Calculated properties

Formula & System & Theory & Remark & Highest occupied level of the slab relative to vacuum [eV] & Conduction-band edge of the slab with respect to the vacuum level [eV] \\
\hline
methylated amorphous SiO2 (a model of SiOCH), with 2.8 Si-CH3 and 1.4 OH per nm² & inhibitor layer of ethanol (bound by EtOH → C2H5O* + H*, opening a bond of the surface), 1.45 nm² cell, 0.7 molecules per nm² & r2SCAN+rVV10 & one patch of a glass that a learned potential made; sensitive to the site; the slab may have a lower form; this layer may not form & -7.09 & -1.10 \\